cesium platinum arsenide (Cs₅PtAs₂) (#194) / r2SCAN+rVV10 / occupation n_4p per As atom: 4.4 / occupied As 4p band centre relative to E_F: -1.60 eV
Pd₃GeBi₂ (#36) / r2SCAN meta-GGA / occupation n_6s per Bi atom: 1.8 / occupied Bi 6s band centre relative to E_F: -11.10 eV / occupation n_6p per Bi atom: 3.1 / occupied Bi 6p band centre relative to E_F: -3.37 eV
C₁₀H₇F₃N₂O₂S (#2) / r2SCAN+rVV10 / occupation n_2p per N atom: 3.3 / occupied N 2p band center relative to the valence band maximum: -4.54 eV / occupation n_3p per S atom: 1.6 / occupied S 3p band center relative to the valence band maximum: -6.86 eV / occupation n_2p per F atom: 5.1 / occupied F 2p band center relative to the valence band maximum: -6.21 eV
silver nickel fluoride (AgNiF₄) (#65) / r2SCAN+U / occupation n_4d per Ag atom: 9.3 / occupied Ag 4d band centre relative to E_F: -2.66 eV / occupation n_3d per Ni atom: 8.1 / occupied Ni 3d band centre relative to E_F: -2.81 eV / occupation n_2p per F atom: 5.7 / occupied F 2p band centre relative to E_F: -3.93 eV